Calculated properties

At the r²SCAN+rVV10 level, Ca$_2$BiI [R$\bar{3}$m, rhombohedral] shows a frequency of ²⁰⁹Bi's highest NQR line of 19.3 MHz.